Calculated properties

r2SCAN with independent particles and r2SCAN's gap gives AlGeSe [R-3m] (gap: own, wavelength: 589, thickness: 500) an independent-particle electronic dielectric constant of 8.10.